First-principles data

Within DFT (r2SCAN), the 12 non-hydroxyl O atoms (those within 4 Å of the defect) at interstitial H (charge +1; as a hydroxyl; nearest metals Zn at 2.5 Å, Ga at 2.6 Å, In at 2.6 Å, In at 2.7 Å and In at 2.7 Å) in a-InGaZnO (In:Ga:Zn = 2:3:1) (remark: not checked against measurements; a learned potential made the glass; without the cell's charged background, about 0.2 eV higher per unit of positive charge) is found to have an average initial-state O 1s core-level binding energy shift relative to the same atoms in the defect-free structure of 0.11 eV.